[GGA-PBEsol] AlB2N2P [P3m1, #156]: volume = 9.4 Å³/atom